Computed values

Calculations on K2TiTeO6 (Fm-3m) with DFT-r2SCAN yield a strong-absorption onset (α = 10 μm⁻¹) of 3.258 eV, a R at 589 nm of 16.56 %, a refractive index at 589 nm of 2.372, an imaginary refractive index (589 nm) of 0.000, a refractive index at 193 nm of 1.529 and an imaginary refractive index (193 nm) of 0.600.

Calculations on Rb2KIrO6 (Fm-3m, No. 225) with DFT-r2SCAN yield a strong-absorption onset (α = 10 μm⁻¹) of 1.486 eV, a R at 589 nm of 59.57 %, a refractive index at 589 nm of 2.240, an imaginary refractive index (589 nm) of 3.415, a refractive index at 193 nm of 2.477 and an imaginary refractive index (193 nm) of 0.125.

Calculations on RbIO3 (Pmn2_1, No. 31) (constrained to the CsIO3 lattice) with DSH yield a strong-absorption onset (α = 10 μm⁻¹) of 5.686 eV, a R at 589 nm of 8.566 %, a refractive index at 589 nm of 1.828, an imaginary refractive index (589 nm) of 0.000, a refractive index at 193 nm of 2.515 and an imaginary refractive index (193 nm) of 0.735.

With DFT-PBEsol, we obtain for Rb2CsIrO6 (Fm-3m, No. 225) (remark: doubtful: two programs disagree under PBEsol) a strong-absorption onset (α = 10 μm⁻¹) of 1.454 eV, a R at 589 nm of 71.21 %, a refractive index at 589 nm of 0.825, an imaginary refractive index (589 nm) of 2.852, a refractive index at 193 nm of 1.675 and an imaginary refractive index (193 nm) of 1.276.

With DFT-PBEsol, we obtain for ScCuO2 (C2/m, No. 12) (remark: doubtful: it relaxed to a cell whose proportions differ from the given one's by over 8%) a strong-absorption onset (α = 10 μm⁻¹) of 2.387 eV, a R at 589 nm of 25.00 %, a refractive index at 589 nm of 3.000, an imaginary refractive index (589 nm) of 0.033, a refractive index at 193 nm of 2.264 and an imaginary refractive index (193 nm) of 0.983.

Calculations on Cs2TiTeO6 (Fm-3m, No. 225) with DFT-HSE06 yield a strong-absorption onset (α = 10 μm⁻¹) of 3.417 eV, a R at 589 nm of 16.59 %, a refractive index at 589 nm of 2.374, an imaginary refractive index (589 nm) of 0.000, a refractive index at 193 nm of 1.608 and an imaginary refractive index (193 nm) of 0.480.

Calculations on SrMgAlNbO6 (F-43m, No. 216) with DD-RSH-CAM yield a strong-absorption onset (α = 10 μm⁻¹) of 5.679 eV, a R at 589 nm of 11.34 %, a refractive index at 589 nm of 2.015, an imaginary refractive index (589 nm) of 0.000, a refractive index at 193 nm of 3.139 and an imaginary refractive index (193 nm) of 1.177.

Calculations on Li2TiF6 (Fm-3m) with DFT-r2SCAN yield a strong-absorption onset (α = 10 μm⁻¹) of 5.658 eV, a R at 589 nm of 5.131 %, a refractive index at 589 nm of 1.586, an imaginary refractive index (589 nm) of 0.000, a refractive index at 193 nm of 1.771 and an imaginary refractive index (193 nm) of 0.823.

With DFT-HSE06, we obtain for GeBiO2I (I4mm, No. 107) a strong-absorption onset (α = 10 μm⁻¹) of 3.719 eV, a R at 589 nm of 19.60 %, a refractive index at 589 nm of 2.589, an imaginary refractive index (589 nm) of 0.000, a refractive index at 193 nm of 2.155 and an imaginary refractive index (193 nm) of 2.132.

Calculations on Mg5CdO6 (P-6m2, No. 187) (constrained to the Mg5ZnO6 lattice) with DFT-HSE06 yield a strong-absorption onset (α = 10 μm⁻¹) of 6.152 eV, a R at 589 nm of 6.281 %, a refractive index at 589 nm of 1.669, an imaginary refractive index (589 nm) of 0.000, a refractive index at 193 nm of 1.833 and an imaginary refractive index (193 nm) of 0.181.

With DFT-r2SCAN, we obtain for CuAlO2 (R-3m) a strong-absorption onset (α = 10 μm⁻¹) of 3.067 eV, a R at 589 nm of 16.04 %, a refractive index at 589 nm of 2.330, an imaginary refractive index (589 nm) of 0.106, a refractive index at 193 nm of 1.959 and an imaginary refractive index (193 nm) of 0.577.

Calculations on SrAg2Se2 (I4/mmm, No. 139) with HSE12s yield a strong-absorption onset (α = 10 μm⁻¹) of 2.301 eV, a R at 589 nm of 28.76 %, a refractive index at 589 nm of 3.274, an imaginary refractive index (589 nm) of 0.340, a refractive index at 193 nm of 2.189 and an imaginary refractive index (193 nm) of 1.694.

With LAK, we obtain for alpha-NaAlO2 a strong-absorption onset (α = 10 μm⁻¹) of 6.718 eV, a R at 589 nm of 5.879 %, a refractive index at 589 nm of 1.640, an imaginary refractive index (589 nm) of 0.000, a refractive index at 193 nm of 1.912 and an imaginary refractive index (193 nm) of 0.116. Experiment gives NaAlO2 (Pna21) a refractive index of 1.566 (at 589 nm).

With DFT-HSE06, we obtain for RbAuO2 (C2/m) (on the lattice of KAuO2) a strong-absorption onset (α = 10 μm⁻¹) of 4.562 eV, a R at 589 nm of 11.41 %, a refractive index at 589 nm of 2.020, an imaginary refractive index (589 nm) of 0.000, a refractive index at 193 nm of 1.933 and an imaginary refractive index (193 nm) of 0.837.

With DFT-HSE06, we obtain for KPS2 (P-3m1, No. 164) a strong-absorption onset (α = 10 μm⁻¹) of 2.097 eV, a R at 589 nm of 38.65 %, a refractive index at 589 nm of 4.226, an imaginary refractive index (589 nm) of 0.491, a refractive index at 193 nm of 1.320 and an imaginary refractive index (193 nm) of 2.527.

With MS1, we obtain for Pb6SiO8 (F-43m, No. 216) a strong-absorption onset (α = 10 μm⁻¹) of 3.218 eV, a R at 589 nm of 17.91 %, a refractive index at 589 nm of 2.468, an imaginary refractive index (589 nm) of 0.000, a refractive index at 193 nm of 1.440 and an imaginary refractive index (193 nm) of 1.511.